{"compound": "a-CoSi", "system": "melt-quenched, aligned starting moments", "method": "DFT-PBEsol", "remark": "a learned potential made the glass", "density [g/cm³]": 6.40, "volume change from the P213 crystal with as many atoms (uncertain by 0.5 points or more) [%]": 7.1}
{"compound": "initially bare Si(100), with buckled dimers (p(2×2)), then modified (added H: 13.5 per nm²)", "system": "recoil ejection of H from the surface, kick along the outward normal to the H atom, which has 1 H-Si bond to the surface and is outermost, 1.18 nm² cell at 0 K, one trajectory after a recoil of 4.337 eV", "method": "r²SCAN molecular dynamics", "magnetic moment within the H's atomic spheres (at 1.93 fs) [μB]": 0.00, "magnetic moment within the H's atomic spheres (at 4.19 fs) [μB]": 0.00, "magnetic moment within the H's atomic spheres (at 7.17 fs) [μB]": 0.26, "magnetic moment within the H's atomic spheres (at 11.07 fs) [μB]": 0.33, "magnetic moment within the H's atomic spheres (at 17.61 fs) [μB]": 0.36}
{"compound": "aqueous [Au(C₃H₃N₂)₂]⁻ ion", "system": "linear, singlet, ligand bound by 2 ring N; ligand, in any protonation state: pyrazole", "method": "ωB97M-V/SMD//B3LYP-D4 with 12 explicit outer waters", "total intrinsic atomic orbital charge on the outer waters [e]": -0.30}
{"compound": "θ-aluminum oxide", "system": "Ga_Al–Mg_Al center, charge +1, spin 1, on the Al site with 4 O at a mean 1.77 Å and the Al site with 6 O at a mean 1.93 Å, about C1 symmetry, nucleus: Al with 4 O at 1.73 to 1.83 Å, 3.56 Å from the atom with the most spin", "method": "PBEsol on HSE06 geometries", "quadrupole coupling eQVzz/h of ²⁷Al [MHz]": 8.14, "net spin on the atom (in its Voronoi cell) [electrons]": -0.002}
{"compound": "SiBrI₂ on a ScSi(010) surface terminated by both Sc and Si atoms (indexed with c < a < b)", "method": "optB88-vdW//rev-vdW-DF2", "remark": "the same calculation in rev-vdW-DF2 missed its lab check; some starts fell apart, so it may be short-lived", "formation energy (against HBr(g), SiH4(g), HI(g) and H2(g)) [eV]": -5.22}
{"compound": "amorphous phase of InGaZnO₄ (270 K/ps quench)", "system": "O atom (bonded to 1 Ga and 3 Zn; 3.04 Å from the defect) at two interstitial H from a split H2 (charge 0; as one H on metal and a hydroxyl; the metals nearest to either H are Zn at 1.7 Å, In at 2.1 Å, Zn at 2.5 Å, Zn at 2.5 Å and In at 2.7 Å)", "method": "HSE06 on r²SCAN geometries", "remark": "such values missed their lab check; a learned potential made the glass", "quadrupole coupling C_Q of ¹⁷O [MHz]": -2.20}
{"compound": "hexafluoroacetylacetone (enol) adsorbed on hydroxylated monoclinic HfO2(001), with 7.6 bridging OH per nm²", "system": "coverage 0.95 per nm², reacted: split into C5HO2F6 (on Hf) and H (on O), 1 O-H bond opened", "method": "rev-vdW-DF2//r²SCAN+rVV10", "remark": "not checked against measurements; other products may be lower", "reactive adsorption energy from the gas (negative if exothermic) [eV]": -1.31}
{"compound": "hexagonal lanthana", "space_group": "P-3m1, trigonal", "system": "Cr_La, charge +1, spin 1, about C3v symmetry, nucleus: Cr with 4 O at 1.77 to 1.82 Å, part of the defect and with the most spin", "method": "DFT-HSE06", "remark": "transition-metal guests' couplings missed their lab check; the orbital term is left out, and may be large", "principal ⁵³Cr hyperfine value (smallest in size) [MHz]": 1.73, "principal ⁵³Cr hyperfine value (middle in size) [MHz]": 36.2, "principal ⁵³Cr hyperfine value (largest in size) [MHz]": 36.2, "core-polarization part of the isotropic ⁵³Cr hyperfine coupling [MHz]": 52.1}
{"compound": "germanium-I", "system": "C_Ge–N_Ge center, spin state with total moment 1 μB for defect charge 0 and 0 μB for defect charge -1", "method": "HISS", "remark": "such values missed their lab check", "emission width at 0 K (electron capture at charge 0) [eV]": 0.14, "emission width at 0 K (hole capture at charge -1) [eV]": 0.14}
{"compound": "cubic niobium monocarbide (NbC)", "space_group": "Fm-3m, cubic", "system": "oxygen trapped by the carbon vacancy, oxygen with 6 Nb in its first coordination shell", "method": "DFT-r2SCAN", "remark": "rough, from a coarse k-mesh", "relaxation volume [Å³]": 1.0}
{"compound": "p(2×2) asymmetric-dimer phase of clean Si₀.₅Ge₀.₅(100)", "system": "Cl atom (bonded to Ta; Cl-Ta 2.25 Å) of intact adsorbed TaCl5, areal coverage of 0.82 per square nanometer", "method": "r²SCAN ΔSCF on r²SCAN+rVV10 geometries", "remark": "its lab check passed, but had no case like this; one random arrangement of the alloy; partly dissociated, with a bond stretched by over 18%; less sure, as electrons probably drifted into a level that the hole pulls down", "core-level Cl 2p3/2 binding energy (from the vacuum level of the adsorbate-free surface, calibrated to one measured line) [eV]": 204.69}
{"compound": "wurtzite beryllia", "space_group": "P6₃mc, hexagonal", "system": "B_Be, total spin moment of 1 μB in the -2 charge state and 0 μB in the -3 charge state, with a metastable structure in the -2 charge state", "method": "DD-r²SCAN", "remark": "one charge is never the lowest (negative U); such values missed their lab check", "relaxation energy (charge -2, from the geometry of charge -3) [eV]": 2.60, "relaxation energy (charge -3, from the geometry of charge -2) [eV]": 2.59}